Calculated properties

Within DFT-r2SCAN, Pd3NiTiZr2As4 (Pm) is found to have an ω_p of 1.15 eV, an rms band velocity at the Fermi level of 2.56 ×10⁵ m/s, a ρλ of 103 ×10⁻¹⁶ Ω m², a plasma frequency along the direction where it is lowest of 1.00 eV, a ħω_p (max) of 1.31 eV and a ρλ product along the best axis of 81.7 ×10⁻¹⁶ Ω m².
Within DFT-r2SCAN, MnFe2Si (Fm-3m) is found to have an ω_p of 3.09 eV, an rms band velocity at the Fermi level of 2.53 ×10⁵ m/s and a ρλ of 14.3 ×10⁻¹⁶ Ω m².
Within DFT-r2SCAN, CaEu2SbO6 (P21/c) is found to have an ω_p of 0.26 eV, an rms band velocity at the Fermi level of 0.16 ×10⁵ m/s, a ρλ of 119 ×10⁻¹⁶ Ω m², a plasma frequency along the direction where it is lowest of 0.10 eV, a ħω_p (max) of 0.40 eV and a ρλ product along the best axis of 57.7 ×10⁻¹⁶ Ω m².
Within DFT-r2SCAN, BiRhMg4 (C2/c) is found to have an ω_p of 2.39 eV, an rms band velocity at the Fermi level of 4.32 ×10⁵ m/s, a ρλ of 40.4 ×10⁻¹⁶ Ω m², a plasma frequency along the direction where it is lowest of 1.81 eV, a ħω_p (max) of 2.96 eV and a ρλ product along the best axis of 28.5 ×10⁻¹⁶ Ω m².
Ca6Sb3O2 (I4/mmm) was studied in r2SCAN+rVV10, where its ω_p equals 2.23 eV, its rms band velocity at the Fermi level equals 3.20 ×10⁵ m/s, its ρλ equals 34.6 ×10⁻¹⁶ Ω m², its plasma frequency along the direction where it is lowest equals 1.66 eV, its ħω_p (max) equals 2.47 eV and its ρλ product along the best axis equals 27.7 ×10⁻¹⁶ Ω m².
Within DFT-r2SCAN, Au2Pd3B (Immm) is found to have an ω_p of 5.67 eV, an rms band velocity at the Fermi level of 7.70 ×10⁵ m/s, a ρλ of 12.4 ×10⁻¹⁶ Ω m², a plasma frequency along the direction where it is lowest of 5.45 eV, a ħω_p (max) of 5.80 eV and a ρλ product along the best axis of 10.8 ×10⁻¹⁶ Ω m².
Mn3ZrP2 (C2/m) was studied in DFT-r2SCAN, where its ω_p equals 2.08 eV, its rms band velocity at the Fermi level equals 2.27 ×10⁵ m/s, its ρλ equals 28.6 ×10⁻¹⁶ Ω m², its plasma frequency along the direction where it is lowest equals 1.82 eV, its ħω_p (max) equals 2.45 eV and its ρλ product along the best axis equals 21.0 ×10⁻¹⁶ Ω m².
Pt2Rh7 (P-31m) was studied in DFT-r2SCAN, where its ω_p equals 7.83 eV, its rms band velocity at the Fermi level equals 4.88 ×10⁵ m/s, its ρλ equals 4.21 ×10⁻¹⁶ Ω m², its plasma frequency along the direction where it is lowest equals 7.53 eV, its ħω_p (max) equals 7.97 eV and its ρλ product along the best axis equals 4.11 ×10⁻¹⁶ Ω m².
Within DFT-r2SCAN, Mn3V2Zr (P4/mmm) is found to have an ω_p of 4.18 eV, an rms band velocity at the Fermi level of 4.26 ×10⁵ m/s, a ρλ of 13.0 ×10⁻¹⁶ Ω m², a plasma frequency along the direction where it is lowest of 2.30 eV, a ħω_p (max) of 4.85 eV and a ρλ product along the best axis of 9.92 ×10⁻¹⁶ Ω m².
PtPd6Ba2Sb (C2/m) was studied in DFT-r2SCAN, where its ω_p equals 2.67 eV, its rms band velocity at the Fermi level equals 3.95 ×10⁵ m/s, its ρλ equals 28.8 ×10⁻¹⁶ Ω m², its plasma frequency along the direction where it is lowest equals 2.46 eV, its ħω_p (max) equals 2.83 eV and its ρλ product along the best axis equals 25.7 ×10⁻¹⁶ Ω m².
Within DFT-r2SCAN, Ag2Ca2Si (Immm) is found to have an ω_p of 2.92 eV, an rms band velocity at the Fermi level of 5.30 ×10⁵ m/s, a ρλ of 32.5 ×10⁻¹⁶ Ω m², a plasma frequency along the direction where it is lowest of 2.30 eV, a ħω_p (max) of 3.34 eV and a ρλ product along the best axis of 27.9 ×10⁻¹⁶ Ω m².
Within DFT-r2SCAN, AuPtW (P4/nmm) is found to have an ω_p of 5.71 eV, an rms band velocity at the Fermi level of 7.09 ×10⁵ m/s, a ρλ of 11.8 ×10⁻¹⁶ Ω m², a plasma frequency along the direction where it is lowest of 3.96 eV, a ħω_p (max) of 6.41 eV and a ρλ product along the best axis of 9.27 ×10⁻¹⁶ Ω m².
Within DFT-r2SCAN, Sc6Ru5Zn (Immm) is found to have an ω_p of 4.70 eV, an rms band velocity at the Fermi level of 5.31 ×10⁵ m/s, a ρλ of 12.7 ×10⁻¹⁶ Ω m², a plasma frequency along the direction where it is lowest of 4.67 eV, a ħω_p (max) of 4.73 eV and a ρλ product along the best axis of 12.2 ×10⁻¹⁶ Ω m².
GaAuNi (Cmcm) was studied in DFT-r2SCAN, where its ω_p equals 5.40 eV, its rms band velocity at the Fermi level equals 6.30 ×10⁵ m/s, its ρλ equals 11.5 ×10⁻¹⁶ Ω m², its plasma frequency along the direction where it is lowest equals 4.68 eV, its ħω_p (max) equals 5.74 eV and its ρλ product along the best axis equals 9.01 ×10⁻¹⁶ Ω m².
Within DFT-r2SCAN, Ni9Ta2Mg (P4/mmm) is found to have an ω_p of 2.19 eV, an rms band velocity at the Fermi level of 4.45 ×10⁵ m/s, a ρλ of 52.4 ×10⁻¹⁶ Ω m², a plasma frequency along the direction where it is lowest of 1.71 eV, a ħω_p (max) of 2.40 eV and a ρλ product along the best axis of 44.9 ×10⁻¹⁶ Ω m².
Nb5SrBa2O15 (P4/mbm) was studied in DFT-r2SCAN, where its ω_p equals 2.21 eV, its rms band velocity at the Fermi level equals 4.73 ×10⁵ m/s, its ρλ equals 49.6 ×10⁻¹⁶ Ω m², its plasma frequency along the direction where it is lowest equals 1.39 eV, its ħω_p (max) equals 3.27 eV and its ρλ product along the best axis equals 23.3 ×10⁻¹⁶ Ω m².
Ni3TlK2F12 (R-3m) was studied in r2SCAN+U, where its ω_p equals 0.33 eV, its rms band velocity at the Fermi level equals 2.05 ×10⁵ m/s, its ρλ equals 948 ×10⁻¹⁶ Ω m², its plasma frequency along the direction where it is lowest equals 0.05 eV, its ħω_p (max) equals 0.41 eV and its ρλ product along the best axis equals 640 ×10⁻¹⁶ Ω m².
Zr6CON (P42nm) was studied in DFT-r2SCAN, where its ω_p equals 3.13 eV, its rms band velocity at the Fermi level equals 3.70 ×10⁵ m/s, its ρλ equals 19.5 ×10⁻¹⁶ Ω m², its plasma frequency along the direction where it is lowest equals 2.46 eV, its ħω_p (max) equals 4.15 eV and its ρλ product along the best axis equals 11.7 ×10⁻¹⁶ Ω m².
ZnCuSe2 (Cm) was studied in DFT-r2SCAN, where its ω_p equals 3.14 eV, its rms band velocity at the Fermi level equals 3.90 ×10⁵ m/s, its ρλ equals 20.7 ×10⁻¹⁶ Ω m², its plasma frequency along the direction where it is lowest equals 2.52 eV, its ħω_p (max) equals 3.69 eV and its ρλ product along the best axis equals 15.2 ×10⁻¹⁶ Ω m².
Within DFT-r2SCAN, Nb3RhS6 (P-1) is found to have an ω_p of 1.38 eV, an rms band velocity at the Fermi level of 2.38 ×10⁵ m/s, a ρλ of 65.7 ×10⁻¹⁶ Ω m², a plasma frequency along the direction where it is lowest of 1.11 eV, a ħω_p (max) of 1.69 eV and a ρλ product along the best axis of 46.4 ×10⁻¹⁶ Ω m².
V2PtS6 (C2/m) was studied in r2SCAN+rVV10, where its ω_p equals 1.17 eV, its rms band velocity at the Fermi level equals 2.39 ×10⁵ m/s, its ρλ equals 95.6 ×10⁻¹⁶ Ω m², its plasma frequency along the direction where it is lowest equals 0.80 eV, its ħω_p (max) equals 1.65 eV and its ρλ product along the best axis equals 54.7 ×10⁻¹⁶ Ω m².
SrCaZn2Ge2 (P-3m1) was studied in DFT-r2SCAN, where its ω_p equals 1.22 eV, its rms band velocity at the Fermi level equals 3.33 ×10⁵ m/s, its ρλ equals 137 ×10⁻¹⁶ Ω m², its plasma frequency along the direction where it is lowest equals 0.82 eV, its ħω_p (max) equals 1.38 eV and its ρλ product along the best axis equals 121 ×10⁻¹⁶ Ω m².
RhBaSb (P21/c) was studied in r2SCAN+rVV10, where its ω_p equals 1.55 eV, its rms band velocity at the Fermi level equals 3.10 ×10⁵ m/s, its ρλ equals 67.7 ×10⁻¹⁶ Ω m², its plasma frequency along the direction where it is lowest equals 1.34 eV, its ħω_p (max) equals 1.65 eV and its ρλ product along the best axis equals 57.2 ×10⁻¹⁶ Ω m².
MgRh2Ga (Fm-3m) was studied in DFT-r2SCAN, where its ω_p equals 6.08 eV, its rms band velocity at the Fermi level equals 8.46 ×10⁵ m/s and its ρλ equals 11.5 ×10⁻¹⁶ Ω m².
Within DFT-r2SCAN, AlAgMg4 (I422) is found to have an ω_p of 6.24 eV, an rms band velocity at the Fermi level of 8.85 ×10⁵ m/s, a ρλ of 11.9 ×10⁻¹⁶ Ω m², a plasma frequency along the direction where it is lowest of 5.86 eV, a ħω_p (max) of 6.42 eV and a ρλ product along the best axis of 11.1 ×10⁻¹⁶ Ω m².
Within DFT-r2SCAN, Mg2Ni2Ga3 (C2/m) is found to have an ω_p of 5.29 eV, an rms band velocity at the Fermi level of 7.57 ×10⁵ m/s, a ρλ of 14.3 ×10⁻¹⁶ Ω m², a plasma frequency along the direction where it is lowest of 4.03 eV, a ħω_p (max) of 6.48 eV and a ρλ product along the best axis of 10.2 ×10⁻¹⁶ Ω m².
Within DFT-r2SCAN, Co3In4 (R-3m) is found to have an ω_p of 2.65 eV, an rms band velocity at the Fermi level of 2.74 ×10⁵ m/s, a ρλ of 21.6 ×10⁻¹⁶ Ω m², a plasma frequency along the direction where it is lowest of 1.97 eV, a ħω_p (max) of 2.94 eV and a ρλ product along the best axis of 17.9 ×10⁻¹⁶ Ω m².
IrMg2Ge (P63/mmc) was studied in DFT-r2SCAN, where its ω_p equals 5.10 eV, its rms band velocity at the Fermi level equals 8.36 ×10⁵ m/s, its ρλ equals 17.4 ×10⁻¹⁶ Ω m², its plasma frequency along the direction where it is lowest equals 1.41 eV, its ħω_p (max) equals 6.17 eV and its ρλ product along the best axis equals 12.3 ×10⁻¹⁶ Ω m².
Within DFT-r2SCAN, Au3Pd4Ta (C2/m) is found to have an ω_p of 3.72 eV, an rms band velocity at the Fermi level of 4.13 ×10⁵ m/s, a ρλ of 15.9 ×10⁻¹⁶ Ω m², a plasma frequency along the direction where it is lowest of 3.12 eV, a ħω_p (max) of 4.34 eV and a ρλ product along the best axis of 12.1 ×10⁻¹⁶ Ω m².
Within DFT-r2SCAN, In3AgCu2La3 (P-62m) is found to have an ω_p of 2.50 eV, an rms band velocity at the Fermi level of 3.00 ×10⁵ m/s, a ρλ of 25.8 ×10⁻¹⁶ Ω m², a plasma frequency along the direction where it is lowest of 2.15 eV, a ħω_p (max) of 3.09 eV and a ρλ product along the best axis of 16.6 ×10⁻¹⁶ Ω m².
Within DFT-r2SCAN, GaCr4GeN2 (P-6m2) is found to have an ω_p of 1.98 eV, an rms band velocity at the Fermi level of 1.83 ×10⁵ m/s, a ρλ of 25.0 ×10⁻¹⁶ Ω m², a plasma frequency along the direction where it is lowest of 1.25 eV, a ħω_p (max) of 2.26 eV and a ρλ product along the best axis of 19.3 ×10⁻¹⁶ Ω m².
CrCoB3 (Cmcm) was studied in DFT-r2SCAN, where its ω_p equals 2.63 eV, its rms band velocity at the Fermi level equals 2.41 ×10⁵ m/s, its ρλ equals 18.4 ×10⁻¹⁶ Ω m², its plasma frequency along the direction where it is lowest equals 2.22 eV, its ħω_p (max) equals 3.21 eV and its ρλ product along the best axis equals 13.7 ×10⁻¹⁶ Ω m².